First-principles data

Q: What does HSEsol give for barium lanthanum antimonide (BaLa5Sb6) (space group C2/m)?
A: The theoretical band gap is 0.00 eV.

Q: What does OFR2 give for a neutral Mo vacancy in TaWMo2 (space group P4/mmm) (32-atom cell, from the pure elements) (remark: doubtful: it includes the strain energy of another functional's geometry)?
A: The defect formation energy is 3.87 eV.